Computed values

harmonic transition-state theory on rev-vdW-DF2 predicts that the transfer of one hydrogen atom from SiH2I2* to the surface, leaving SiHI2*, on I-modified CoSi(100) (Co/Si-terminated, 5.1 preadsorbed I/nm²) (slab area 1.17 × 10⁻¹⁴ cm² per cell) (remark: this method missed its lab check on clean surfaces' barriers; it may split as it lands; the layer rearranges into a higher form than its reference, and a lower one may exist; the search may have missed a lower arrangement of the layer) has a log10 of the forward rate constant in s⁻¹ at 200 °C of 10.0, a log10 of the forward rate constant in s⁻¹ at 300 °C of 10.5 and a log10 of the forward rate constant in s⁻¹ at 400 °C of 10.8. harmonic transition-state theory on r²SCAN+rVV10//rev-vdW-DF2 predicts that the reaction CoCp(CO)2* → Co(cyclo[CCHCHCHCH])(CO)2* + H* on Si-terminated CoSi2(111) precovered with 6.1 Co per nm² (slab area 1.49 × 10⁻¹⁴ cm² per cell) (remark: the same calculation in rev-vdW-DF2 missed its lab check on clean surfaces' barriers; may include the slab's own magnetism; an adsorbed state may be short-lived; it may split as it lands; may be too fast, as any rise to the separated fragments isn't counted) has a log10 of the forward rate constant in s⁻¹ at 200 °C of 9.6, a log10 of the forward rate constant in s⁻¹ at 300 °C of 10.1 and a log10 of the forward rate constant in s⁻¹ at 400 °C of 10.5. HSE06 gives As on Si's site next to Si on C's site in 4H-SiC (P63mc) (4H polytype, charge 0, spin 1/2, on the hexagonal site of C and the quasi-cubic site of Si, about Cs symmetry, nucleus: C with 3 Si at 1.87 Å and 1 As at 1.98 Å, 1.98 Å from the atom with the most spin) (remark: this charge is never the stable one) an isotropic ¹³C hyperfine coupling constant of 98.4 MHz, an anisotropic ¹³C HFC A_aniso (A∥ = A_iso + 2A_aniso) of 10.0 MHz, a spin-up minus spin-down electron count in the atom's Voronoi cell of 0.121 electrons, a s contribution to the site's PAW-sphere spin magnetisation of 0.015 electrons and a net p-electron spin within the atom's projector augmented-wave sphere of 0.056 electrons. r²SCAN+rVV10 predicts that TiF4 adsorbed on bare cubic TaN(100), distorted (coverage 0.65 per nm², intact) (remark: the thin slab distorts; the surface is metastable, as it has a lower form) has a Bader net charge on the adsorbed molecule or its fragments of -1.19 e, a work function change upon adsorption of 0.10 eV and an absolute Hirshfeld spin moment of the adsorbate of 1.17 μ_B. HSE06-D3(BJ)//r²SCAN+rVV10 gives the reaction Ga-O-H* + Sn(NMe2)4 → Ga-O-Sn(NMe2)3* + HNMe2 (next cycle's ligand exchange; following O-H* + GaMe3 → O-GaMe2* + CH4 and then O-GaMe2* + H2O → O-GaMe(OH)* + CH4 and then O-GaMe(OH)* + H2O → O-Ga(OH)2* + CH4; the grafted Ga is bonded to one O and one OH of the surface) on low-cristobalite SiO2(101) carrying 4.9 single (Q³) SiOH groups per 100 Å² (simulation box cross-sectional area: 1.63 nm2) (remark: not checked against measurements; the starting surface has a lower form) a net energy change from isolated reactants to isolated products of -1.45 eV, a reaction energy ΔE from non-interacting reactants to adsorbed products, desorption not included of -2.59 eV and a desorption energy of the gas-phase product of 1.14 eV. r²SCAN+rVV10 gives a polar Pca2_1 HfO2(001) slab between the (110) faces of two tungsten electrodes shorted together (8 cation planes thick, bcc W strained to fit the film, abrupt single-domain model, polarization counted from cubic fluorite, with 1 O removed for each outermost cation at its top interface, polarized away from the top interface, at the interface that the polarization points away from) (remark: not checked against measurements) an interfacial separation (outermost film cations to first electrode plane) of 2.59 Å, an intralayer buckling of the electrode's 1st layer of 0.15 Å and an electrode Bader charge (half nearest the interface) of -3.77 e/nm². r²SCAN+rVV10 gives Ga/V co-doped tetragonal HfO2 (P42/nmc) with 9.38% Ga and 9.38% V on the cation sites (zero external stress, random alloy modelled by one Hf26Ga3V3O64 SQS) (remark: this method missed its lab check; the tetragonal cell is distorted, and is tetragonal only on average) a mean static dielectric constant at fixed strain of 28.2, a smallest principal value of ε_r^S (static) of 17.7, a middle principal static relative permittivity at fixed strain of 28.8 and a largest principal static relative permittivity ε^S of 38.1. HSE06 gives the (Al_Ga–Ti_Ga) defect complex in β-Ga2O3 (C2/m, No. 12) (charge 0, spin 1/2, on the Ga site with 6 O at a mean 2.00 Å and the Ga site with 6 O at a mean 2.00 Å, about C1 symmetry, nucleus: Ga with 4 O at 1.82 to 1.86 Å, 3.33 Å from the atom with the most spin) a ⁶⁹Ga nuclear quadrupole coupling eQV_zz/h of 15.2 MHz, an EFG asymmetry parameter η of 0.83, a spin-up minus spin-down electron count in the atom's Voronoi cell of 0.003 electrons, a s contribution to the site's PAW-sphere spin magnetisation of 0.002 electrons and a net p-electron spin within the atom's projector augmented-wave sphere of 0.001 electrons. HISS gives an As monovacancy near the interface of Al2O3-capped, In-terminated InAs(001) (d = 5.1 Å from interface 1 on the InAs side, upper InAs (001) face with cation termination contacting Al2O3, 4×In coordination) (remark: one site in one model; one charge is only metastable; the same calculation in HSE06 missed its lab check) a defect transition level (+1/0) above E_V of InAs of 0.95 eV, a defect transition level (+1/-1) above E_V of InAs of 0.86 eV, a defect transition level (0/-1) above E_V of InAs of 0.77 eV and a defect transition level (-1/-2) above E_V of InAs of 1.36 eV. harmonic transition-state theory on optB88-vdW//rev-vdW-DF2 predicts that the HCOOH* → HCOO* + H* step on ruthenium(10-15) carrying 1.2 preadsorbed 1,3-cyclohexadiene (chd) molecules per nm² (1.69 nm² cell, chd: 1,3-cyclohexadiene) (remark: the same calculation in rev-vdW-DF2 missed its lab check on clean surfaces' barriers) has a log10 of the forward rate constant in s⁻¹ at 200 °C of 11.9, a log10 of the forward rate constant in s⁻¹ at 300 °C of 12.3, a log10 of the forward rate constant in s⁻¹ at 400 °C of 12.5 and a log10 of the reverse rate coefficient in s⁻¹ per surface site at 300 °C, for unit coverages of the reacting species of 0.1. HSE06 on r²SCAN geometries gives an H atom (of a hydroxyl; nearest O at 0.967 and 2.35 Å; its O has In at 2.20 Å (which has 6 O), In at 2.20 Å (5 O), In at 2.48 Å (4 O)) at interstitial H (charge -1; as a hydroxyl; nearest metals In at 2.5 Å, In at 2.5 Å, Zn at 2.9 Å, In at 2.9 Å and Zn at 3.0 Å) in amorphous InGaZnO_x (In/Ga/Zn molar ratio 2/1/3) (remark: such values missed their lab check, which had only other elements; a learned potential made the glass; metals trap two of the electrons, and in HSE06 such forms are almost never as stable as charge +1; includes a lasting rearrangement of the glass) a nuclear quadrupole coupling constant C_Q of ²H of 0.304 MHz and an EFG asymmetry parameter η of 0.04. ωB97M-V/SMD//B3LYP-D4 predicts that the aqueous cleavage of the Si-O bond of Si-OH at a corner of the cage Si4O6, whose other corners bear H (a cluster model of SiO2) by OH⁻ (plus 3 explicit H2O, etchant conc. 1 M, proceeding associatively) (remark: this method missed its lab check; the change with temperature is unreliable) has a free energy of activation ΔG_act (80 °C, max. rise from reactants or any prior minimum) of 65.2 kJ/mol and a log₁₀(k_TST/s⁻¹) per bond (80 °C, [etchant] = 1 M) of 3.2. r²SCAN gives Re_Si in TiSi (Pnma, No. 62) a Re Bader charge of -1.64 e, a Re magnetic moment of 0 μ_B, a trace of the relaxation volume tensor of 6.8 Å³, a shortest rhenium-silicon distance of 2.48 Å and a shortest rhenium-titanium distance of 2.50 Å. r²SCAN+rVV10 predicts that Y/P co-substituted Pca2₁ Hf0.5Zr0.5O2 (Y on 3.12% of cation sites, P on 3.12% of cation sites) (zero external stress, random alloy modelled by one Hf15Zr15YPO64 SQS) has a mass density of 7.974 g/cm^3 and an ω_eff of the polar phonons of 304 cm-1. PBEsol predicts that O at a vacancy of Pd near Pd on Al's site in Al3Pd2 (P-3m1, No. 164) (replacing one 1a Al atom) (remark: not checked against measurements; probably only metastable against splitting into two defects) has a formation energy referenced to interstitial O beside a vacancy on the 1an Al site of -0.47 eV. DD-r²SCAN gives Si_i in diamond cubic Si (total spin moment of 0 μB in the +2 charge state and 1 μB in the +1 charge state) (remark: one charge is never the lowest (negative U); such values missed their lab check) a Franck–Condon shift d_FC in charge state +2, from the geometry of charge state +1 of 0.39 eV, an electron–phonon coupling strength (Huang–Rhys factor) in charge state +2, from the geometry of charge state +1 of 20, an effective phonon energy ħΩ in charge state +2, along the +2/+1 configuration coordinate of 20 meV and an effective phonon energy ħΩ in charge state +1, along the +2/+1 configuration coordinate of 19 meV. rev-vdW-DF2 predicts that the reaction Mo((CH3)3CN)2Cl2* → Mo((CH3)3CN)Cl2* + (CH3)3CN* on Mo(110) precovered with 3.4 C2H5 per nm² (slab area 1.75 × 10⁻¹⁴ cm² per cell) (remark: this method missed its lab check on clean surfaces' barriers; it may split as it lands) has a barrier height from the adsorbed reactant to the transition state of 0.72 eV. r²SCAN+rVV10 predicts that tetragonal (P4mm) BaTiO3(001) sandwiched between short-circuited Pt(001) electrodes (N = 17 cation planes, BaO-terminated, fcc Pt with the film's in-plane lattice constant, sharp-interface single-domain model, Pb on all terminal cation sites of the top interface, P oriented from the bottom interface toward the top) (remark: not checked against measurements) has an out-of-plane electric field in the film (negative when opposite to the polarization) of -0.2 MV/cm. LDA on r²SCAN+rVV10 geometries gives a shorted capacitor of polar (Pca21) Hf0.5Zr0.5O2 (001) between Ta-ended TaN(111) electrodes (8 cation planes thick, ordered alloy, rock-salt TaN strained to fit the film, abrupt single-domain model, polarization counted from cubic fluorite, with 1/2 O removed and 1/2 F added for each outermost cation at its top interface, polarized away from the top interface) (remark: not checked against measurements; an electrode reconstructed in the reference capacitor; includes any change in the interface's reconstruction) an energy change from the stoichiometric interface (relative to O2 and F2 at 0 K, uncorrected) of 0.72 eV per O replaced. r²SCAN + T-matrix predicts that La on Al's site in α-Al2O3 (R-3c) (neutral, La relaxed off the site) (remark: not checked against measurements) has a lowest resonant phonon-scattering frequency, sharp or broad, from the scattering phase shifts of 3.6 THz. HSE06 on r²SCAN geometries gives an O atom (bonded to 3 In; 2.62 Å from the defect) at interstitial H (charge -1; as H on metal; nearest metals In at 1.8 Å, In at 1.9 Å, In at 2.8 Å, Ga at 3.1 Å and In at 3.5 Å) in amorphous InGaZnO_x (In/Ga/Zn molar ratio 5/1/6) (remark: such values missed their lab check; a learned potential made the glass; usually not the lowest form at this charge; includes a lasting rearrangement of the glass) a C_Q (e²qQ/h) of ¹⁷O of 4.19 MHz. transition-state theory on RPBE predicts that a single adatom of Hf at a step of type A (square microfacet) on Co(0001) (remark: the same calculation in r2SCAN+rVV10 missed its lab check on barriers) has a hopping rate per path along the step edge, at its foot, at 25 °C of 2.9e+08 s⁻¹, a hopping rate per path along the step edge, at its foot, at 100 °C of 1.6e+09 s⁻¹, a hopping rate per path along the step edge, at its foot, at 250 °C of 1.1e+10 s⁻¹ and a hopping rate per path along the step edge, at its foot, at 400 °C of 3.2e+10 s⁻¹. r²SCAN on r²SCAN+rVV10 geometries gives a Hf atom (in Cl2Hf; bonded to 2 Cl, and to 4 O of the surface) of the adsorbed product of the step O-H* + O-HfCl3* → (O)2HfCl2* + HCl (earlier: HfCl4 binds at O-H and loses Cl as HCl) on amorphous HfO2 with a surface OH density of 6.7 nm⁻² (adsorbate coverage of 0.84 per nm²) (remark: one small patch, and a learned potential made the glass; the product may have lower forms) a ground-state partial charge on Hf from Bader analysis of 2.53 e, a q_Bader(Hf) with the core hole (hole charge included) of 2.63 e and an adsorbate Bader electron gain in the core-hole state (overstates charge transfer) of 0.61. rev-vdW-DF2 gives the band of the antisymmetric C-H stretch of CH3 bonded to C (7 modes per cell) at the reacting site after the step Hf(NEtMe)4 → Hf(NEtMe)3* + NEtMe* on clean (100) face of germanium with p(2×2)-ordered buckled dimers (computational cell 1.3 nm² in area) (remark: the product may have lower forms) an average interatomic distance in the bonds that stretch of 1.102 Å.